Calculated properties

Formula & Case & Functional & Remark & Result \\
\hline
amorphous InGaZnO4 & Zn atom (neighbours O at 1.88, 1.89, 1.97 and 2.13 Å; nearest metal Ga at 2.92 Å; 4.53 Å from the defect) at an O vacancy (charge +1; the missing O was bonded to 1 Ga and 2 Zn; nearest metals Zn at 1.8 Å, Ga at 1.8 Å, Zn at 2.3 Å, Zn at 2.6 Å and Zn at 3.2 Å) & DFT (r2SCAN) & a learned potential made the glass; it may ionize in a larger cell; this form is never the stable one in HSE06 & integrated s spin density within the atom's PAW sphere 0.004 electrons; p-projected spin density integrated over the atomic PAW sphere 0.003 electrons; d-projected spin population within the atomic PAW sphere 0.001 electrons \\
a-In-Ga-O (cation ratio In:Ga = 1:1) & In atom (neighbours O at 2.09, 2.11, 2.16, 2.18 and 2.28 Å; H at 2.44 Å; nearest metal Ga at 3.14 Å; 2.11 Å from the defect) at an O vacancy holding two H (charge +1; as H2; the missing O was bonded to 1 In and 2 Ga; nearest metals Ga at 1.8 Å, In at 2.1 Å, Ga at 3.0 Å, Ga at 3.0 Å and Ga at 3.2 Å) & HSE06 on r2SCAN geometries & a learned potential made the glass; it may ionize in a larger cell; this form is never the stable one in HSE06 & integrated s spin density within the atom's PAW sphere 0.046 electrons; p-projected spin density integrated over the atomic PAW sphere 0.034 electrons; d-projected spin population within the atomic PAW sphere 0.010 electrons \\
a-In–Ga–Zn–O with cation ratio In:Ga:Zn = 10:1:1 & In atom (neighbours O at 2.01, 2.11, 2.11 and 2.19 Å; nearest metal In at 3.05 Å; 2.18 Å from the defect) with the most spin in its sphere at an O vacancy (charge +1; the missing O was bonded to 4 In; nearest metals In at 2.2 Å, In at 2.2 Å, In at 2.3 Å, In at 2.3 Å and In at 3.4 Å) & LAK on r2SCAN geometries & a learned potential made the glass; it may ionize in a larger cell; this form is never the stable one in HSE06 & integrated s spin density within the atom's PAW sphere 0.051 electrons; p-projected spin density integrated over the atomic PAW sphere 0.047 electrons; d-projected spin population within the atomic PAW sphere 0.006 electrons \\
amorphous In-Ga-Zn oxide (In:Ga:Zn = 1:2:1) & O atom (neighbours Ga at 1.83 Å (which has 3 O), In at 2.16 Å (5 O), In at 2.21 Å (6 O); 2.78 Å from the defect) at an O vacancy (charge +1; the missing O was bonded to 1 In, 1 Ga and 1 Zn; nearest metals Ga at 1.9 Å, In at 2.1 Å, Zn at 2.1 Å, Zn at 3.4 Å and Ga at 3.5 Å) & HSE06 on r2SCAN geometries & a learned potential made the glass; this form is never the stable one in HSE06 & integrated s spin density within the atom's PAW sphere 0.008 electrons; p-projected spin density integrated over the atomic PAW sphere 0.096 electrons \\
a-In–Ga–Zn–O with cation ratio In:Ga:Zn = 2:1:1 & O atom (neighbours In at 2.05 Å (which has 5 O), In at 2.10 Å (5 O), In at 2.12 Å (4 O); 2.32 Å from the defect) at an O vacancy (charge +1; the missing O was bonded to 3 In; nearest metals In at 1.8 Å, In at 2.1 Å, In at 2.3 Å, In at 3.1 Å and Ga at 3.3 Å) & LAK on r2SCAN geometries & a learned potential made the glass; it may ionize in a larger cell; this form is never the stable one in HSE06 & integrated s spin density within the atom's PAW sphere 0.009 electrons; p-projected spin density integrated over the atomic PAW sphere 0.036 electrons \\
a-In-Zn-O (cation ratio In:Zn = 1:2) & In atom (neighbours O at 2.10, 2.10, 2.12, 2.13, 2.37 and 2.52 Å; nearest metal In at 3.05 Å; 4.2 Å from the defect) at an O vacancy (charge +1; the missing O was bonded to 2 In and 2 Zn; nearest metals In at 1.8 Å, Zn at 2.0 Å, In at 2.6 Å, Zn at 3.0 Å and Zn at 3.0 Å) & LAK on r2SCAN geometries & a learned potential made the glass; this form is never the stable one in HSE06 & integrated s spin density within the atom's PAW sphere 0.000 electrons; p-projected spin density integrated over the atomic PAW sphere 0.000 electrons; d-projected spin population within the atomic PAW sphere 0.001 electrons \\
amorphous In-Ga-Zn oxide (In:Ga:Zn = 2:1:3) & H atom (neighbours Zn at 1.70 Å (which has 3 O), In at 2.02 Å (4 O), In at 2.32 Å (5 O); nearest O at 2.72 and 2.92 Å) at an O vacancy holding one H (charge 0; as H on metal; the missing O was bonded to 2 In and 1 Zn; nearest metals Zn at 1.8 Å, In at 2.1 Å, In at 2.3 Å, In at 3.4 Å and Zn at 3.4 Å) & HSE06 on r2SCAN geometries & a learned potential made the glass; it may ionize in a larger cell; this form is never the stable one in HSE06 & integrated s spin density within the atom's PAW sphere 0.023 electrons \\
a-In–Ga–Zn–O with cation ratio In:Ga:Zn = 5:1:6 & In atom (neighbours O at 2.06, 2.07, 2.13, 2.24 and 2.26 Å; nearest metal Zn at 3.00 Å; 4.82 Å from the defect) at an O vacancy (charge +1; the missing O was bonded to 2 In and 2 Zn; nearest metals In at 2.0 Å, Zn at 2.0 Å, In at 2.5 Å, Zn at 2.7 Å and Zn at 3.1 Å) & DFT (r2SCAN) & a learned potential made the glass; it may ionize in a larger cell; this form is never the stable one in HSE06 & integrated s spin density within the atom's PAW sphere 0.006 electrons; p-projected spin density integrated over the atomic PAW sphere 0.002 electrons; d-projected spin population within the atomic PAW sphere 0.000 electrons \\
a-In–Ga–Zn–O with cation ratio In:Ga:Zn = 1:1:2 & Zn atom (neighbours O at 1.89, 1.98 and 1.98 Å; nearest metal Ga at 2.75 Å; 1.84 Å from the defect) at an O vacancy (charge +1; the missing O was bonded to 1 In, 1 Ga and 2 Zn; nearest metals Zn at 1.8 Å, Ga at 1.9 Å, In at 2.2 Å, Zn at 2.4 Å and In at 3.4 Å) & DFT (r2SCAN) & a learned potential made the glass; it may ionize in a larger cell; this form is never the stable one in HSE06 & integrated s spin density within the atom's PAW sphere 0.011 electrons; p-projected spin density integrated over the atomic PAW sphere 0.023 electrons; d-projected spin population within the atomic PAW sphere 0.019 electrons \\
a-In–Ga–Zn–O with cation ratio In:Ga:Zn = 1:3:2 & Ga atom (neighbours O at 1.86, 1.86 and 1.87 Å; H at 1.60 Å; nearest metal Zn at 2.84 Å; 1.6 Å from the defect) at an O vacancy holding two H (charge +1; as one H on metal and a hydroxyl; the missing O was bonded to 2 Ga and 2 Zn; nearest metals Zn at 1.7 Å, Ga at 1.9 Å, Ga at 2.3 Å, Zn at 2.5 Å and Ga at 3.4 Å) & HSE06 on r2SCAN geometries & a learned potential made the glass; it may ionize in a larger cell; this form is never the stable one in HSE06 & integrated s spin density within the atom's PAW sphere 0.025 electrons; p-projected spin density integrated over the atomic PAW sphere 0.026 electrons; d-projected spin population within the atomic PAW sphere 0.004 electrons \\
amorphous In-Ga oxide (In:Ga = 1:5) & Ga atom (neighbours O at 1.83, 1.84, 1.85 and 1.86 Å; nearest metal Ga at 3.01 Å; 6.86 Å from the defect) at an O vacancy holding one H (charge 0; as H on metal; the missing O was bonded to 1 In and 2 Ga; nearest metals Ga at 1.8 Å, In at 2.1 Å, Ga at 2.7 Å, Ga at 3.5 Å and Ga at 3.6 Å) & LAK on r2SCAN geometries & a learned potential made the glass; it may ionize in a larger cell; this form is never the stable one in HSE06 & integrated s spin density within the atom's PAW sphere 0.012 electrons; p-projected spin density integrated over the atomic PAW sphere 0.005 electrons; d-projected spin population within the atomic PAW sphere 0.001 electrons \\
amorphous In-Ga-Zn oxide (In:Ga:Zn = 1:3:6) & Ga atom (neighbours O at 1.85, 1.88, 1.92, 1.98 and 2.04 Å; nearest metal Zn at 2.78 Å; 4.06 Å from the defect) at an O vacancy (charge +1; the missing O was bonded to 2 Ga and 1 Zn; nearest metals Ga at 1.7 Å, Ga at 1.8 Å, Zn at 2.6 Å, Zn at 3.2 Å and Ga at 3.3 Å) & HSE06 on r2SCAN geometries & a learned potential made the glass; this form is never the stable one in HSE06 & integrated s spin density within the atom's PAW sphere -0.001 electrons; p-projected spin density integrated over the atomic PAW sphere -0.001 electrons; d-projected spin population within the atomic PAW sphere 0.000 electrons \\
amorphous In-Zn oxide (In:Zn = 1:1) & Zn atom (neighbours O at 1.96, 1.98, 1.98 and 2.04 Å; H at 1.71 Å; nearest metal Zn at 2.71 Å; 1.71 Å from the defect) at interstitial H (charge 0; as H on metal; nearest metals Zn at 1.7 Å, In at 2.1 Å, Zn at 2.4 Å, Zn at 2.9 Å and In at 3.0 Å) & DFT (r2SCAN) & a learned potential made the glass; the structure isn't a minimum in HSE06; this form is never the stable one in HSE06 & integrated s spin density within the atom's PAW sphere -0.012 electrons; p-projected spin density integrated over the atomic PAW sphere -0.005 electrons; d-projected spin population within the atomic PAW sphere 0.086 electrons \\
a-Ga-Zn-O (cation ratio Ga:Zn = 1:1) & Zn atom (neighbours O at 1.84, 1.91 and 2.05 Å; nearest metal Zn at 2.87 Å; 2.02 Å from the defect) at an O vacancy (charge +1; the missing O was bonded to 2 Ga and 2 Zn; nearest metals Ga at 1.7 Å, Zn at 2.0 Å, Ga at 2.5 Å, Zn at 2.7 Å and Zn at 2.9 Å) & LAK on r2SCAN geometries & a learned potential made the glass; this form is never the stable one in HSE06 & integrated s spin density within the atom's PAW sphere 0.012 electrons; p-projected spin density integrated over the atomic PAW sphere 0.027 electrons; d-projected spin population within the atomic PAW sphere 0.015 electrons \\
a-In–Ga–Zn–O with cation ratio In:Ga:Zn = 3:1:2 & O atom (neighbours Zn at 1.96 Å (which has 4 O), In at 2.04 Å (5 O), In at 2.10 Å (6 O); 2.44 Å from the defect) at interstitial H (charge 0; as H on metal; nearest metals Zn at 1.7 Å, In at 2.6 Å, In at 2.7 Å, Zn at 3.0 Å and Ga at 3.0 Å) & HSE06 on r2SCAN geometries & a learned potential made the glass; the structure isn't a minimum in HSE06; this form is never the stable one in HSE06 & integrated s spin density within the atom's PAW sphere 0.007 electrons; p-projected spin density integrated over the atomic PAW sphere 0.077 electrons \\
a-Ga-Zn-O (cation ratio Ga:Zn = 5:1) & H atom (neighbours Ga at 1.67 Å (which has 4 O), Ga at 1.94 Å (4 O); nearest O at 2.43 and 2.52 Å) at an O vacancy holding two H (charge +1; as one H on metal and a hydroxyl; the missing O was bonded to 3 Ga; nearest metals Ga at 1.8 Å, Ga at 1.9 Å, Ga at 2.3 Å, Zn at 2.8 Å and Ga at 3.0 Å) & LAK on r2SCAN geometries & a learned potential made the glass; this form is never the stable one in HSE06 & integrated s spin density within the atom's PAW sphere 0.005 electrons \\
amorphous In-Ga-Zn oxide (In:Ga:Zn = 3:2:1) & O atom (neighbours In at 2.07 Å (which has 4 O), In at 2.26 Å (6 O), In at 2.30 Å (5 O), In at 2.33 Å (5 O); 2.94 Å from the defect) at an O vacancy (charge +1; the missing O was bonded to 3 In; nearest metals In at 2.1 Å, In at 2.4 Å, In at 3.2 Å, In at 3.3 Å and Ga at 3.5 Å) & LAK on r2SCAN geometries & a learned potential made the glass; it may ionize in a larger cell; this form is never the stable one in HSE06 & integrated s spin density within the atom's PAW sphere 0.010 electrons; p-projected spin density integrated over the atomic PAW sphere 0.019 electrons \\
amorphous In-Ga oxide (In:Ga = 2:1) & O atom (neighbours Ga at 1.86 Å (which has 4 O), In at 2.14 Å (5 O), In at 2.24 Å (7 O), In at 2.26 Å (4 O); 2.97 Å from the defect) at an O vacancy (charge +1; the missing O was bonded to 2 In and 1 Ga; nearest metals In at 1.8 Å, In at 2.1 Å, Ga at 2.6 Å, Ga at 3.2 Å and Ga at 3.4 Å) & LAK on r2SCAN geometries & a learned potential made the glass; this form is never the stable one in HSE06 & integrated s spin density within the atom's PAW sphere 0.005 electrons; p-projected spin density integrated over the atomic PAW sphere 0.040 electrons \\
a-Ga-Zn-O (cation ratio Ga:Zn = 1:5) & Ga atom (neighbours O at 1.84, 1.85 and 1.88 Å; nearest metal Zn at 2.83 Å; 1.7 Å from the defect) with the most spin in its sphere at an O vacancy holding one H (charge 0; as H on metal; the missing O was bonded to 1 Ga and 3 Zn; nearest metals Ga at 1.7 Å, Zn at 2.0 Å, Zn at 2.0 Å, Zn at 2.2 Å and Zn at 3.1 Å) & DFT (r2SCAN) & a learned potential made the glass; this form is never the stable one in HSE06 & integrated s spin density within the atom's PAW sphere 0.081 electrons; p-projected spin density integrated over the atomic PAW sphere 0.097 electrons; d-projected spin population within the atomic PAW sphere 0.011 electrons \\
a-In–Ga–Zn–O with cation ratio In:Ga:Zn = 4:2:3 & In atom (neighbours O at 2.08, 2.10, 2.11 and 2.13 Å; nearest metal Zn at 3.02 Å; 4.91 Å from the defect) at an O vacancy (charge +1; the missing O was bonded to 2 In and 2 Zn; nearest metals In at 1.9 Å, Zn at 2.2 Å, In at 2.3 Å, Zn at 2.6 Å and In at 3.4 Å) & DFT (r2SCAN) & a learned potential made the glass; this form is never the stable one in HSE06 & integrated s spin density within the atom's PAW sphere 0.001 electrons; p-projected spin density integrated over the atomic PAW sphere 0.001 electrons; d-projected spin population within the atomic PAW sphere 0.000 electrons \\
amorphous In-Zn oxide (In:Zn = 1:5) & Zn atom (neighbours O at 1.90, 1.91 and 1.96 Å; H at 1.71 Å; nearest metal Zn at 3.01 Å; 1.71 Å from the defect) at an O vacancy holding two H (charge +1; as two H on metals; the missing O was bonded to 4 Zn; nearest metals Zn at 1.8 Å, Zn at 1.9 Å, Zn at 2.3 Å, Zn at 2.4 Å and Zn at 3.1 Å) & DFT (r2SCAN) & a learned potential made the glass; the structure isn't a minimum in HSE06; this form is never the stable one in HSE06 & integrated s spin density within the atom's PAW sphere -0.003 electrons; p-projected spin density integrated over the atomic PAW sphere 0.021 electrons; d-projected spin population within the atomic PAW sphere 0.046 electrons \\
a-In-Ga-O (cation ratio In:Ga = 1:2) & O atom (neighbours Ga at 1.98 Å (which has 5 O), Ga at 2.03 Å (4 O), In at 2.23 Å (7 O), In at 2.27 Å (5 O); 2.59 Å from the defect) at an O vacancy (charge +1; the missing O was bonded to 3 Ga; nearest metals Ga at 1.8 Å, Ga at 2.0 Å, Ga at 2.2 Å, In at 3.3 Å and Ga at 3.4 Å) & HSE06 on r2SCAN geometries & a learned potential made the glass; this form is never the stable one in HSE06 & integrated s spin density within the atom's PAW sphere 0.007 electrons; p-projected spin density integrated over the atomic PAW sphere 0.069 electrons \\
a-In–Ga–Zn–O with cation ratio In:Ga:Zn = 3:1:1 & In atom (neighbours O at 2.05, 2.12, 2.18 and 2.19 Å; H at 1.72 Å; nearest metal In at 3.02 Å; 1.72 Å from the defect) at an O vacancy holding one H (charge 0; as H on metal; the missing O was bonded to 3 In and 1 Ga; nearest metals Ga at 1.6 Å, In at 2.3 Å, In at 2.5 Å, In at 3.6 Å and Ga at 3.8 Å) & LAK on r2SCAN geometries & a learned potential made the glass; it may ionize in a larger cell; this form is never the stable one in HSE06 & integrated s spin density within the atom's PAW sphere -0.006 electrons; p-projected spin density integrated over the atomic PAW sphere 0.000 electrons; d-projected spin population within the atomic PAW sphere 0.008 electrons \\
amorphous In-Zn oxide (In:Zn = 1:3) & O atom (neighbours Zn at 1.94 Å (which has 3 O), Zn at 1.94 Å (4 O), Zn at 2.01 Å (5 O), Zn at 2.18 Å (5 O); 2.71 Å from the defect) at an O vacancy holding two H (charge +1; as two H on metals; the missing O was bonded to 1 In and 3 Zn; nearest metals Zn at 1.9 Å, Zn at 2.1 Å, Zn at 2.2 Å, In at 2.4 Å and Zn at 3.0 Å) & LAK on r2SCAN geometries & a learned potential made the glass; the structure isn't a minimum in HSE06; this form is never the stable one in HSE06 & integrated s spin density within the atom's PAW sphere 0.001 electrons; p-projected spin density integrated over the atomic PAW sphere 0.065 electrons \\